Calculated properties

| Compound | Space group | System | Functional | Remark | E − E(P-3m1 order, 0% unlike pairs) [meV/atom] |
|---|---|---|---|---|---|
| AlTaHfC | P-3m1 | P-3m1-type order, 17% pairs of dissimilar atoms | TPSS | doubtful: it includes the strain energy of another functional's geometry | -16.52 |